DFT results

PbBiO2F (P4/nmm) by an optimally tuned hybrid (PBE-based) -> short-range HFX fraction α_SR (tuned) 16.5 %, mean-square spread of the Wannier orbital chosen for optimal tuning 1.56 Å²
Rb2Pd3S4 (Fmmm) by an optimally tuned hybrid (PBE-based) -> short-range HFX fraction α_SR (tuned) 19.3 %, mean-square spread of the Wannier orbital chosen for optimal tuning 1.20 Å²
cesium sodium tantalum sulfide Cs2NaTaS4 (P2_1/m) by an optimally tuned hybrid (PBE-based) -> short-range HFX fraction α_SR (tuned) 29.7 %, mean-square spread of the Wannier orbital chosen for optimal tuning 2.44 Å²
cesium lithium scandium iodide Cs2LiScI6 (Fm-3m) by an optimally tuned hybrid (PBE-based) -> short-range HFX fraction α_SR (tuned) 47.1 %, mean-square spread of the Wannier orbital chosen for optimal tuning 2.65 Å²